Simulation summary

Within optPBE-vdW, Mg4ZrTi3O12 in P-1 (remark: doubtful: it includes the strain energy of another functional's geometry) is found to have a mixing energy relative to MgTiO₃ and MgZrO₃ in the Pnma structure of 9.290 meV atom⁻¹.